(100) orthorhombic antiperovskite Sr3SiO surface, 7.1 Å thick | r2SCAN+rVV10 | surface energy per unit area 0.71 J m⁻²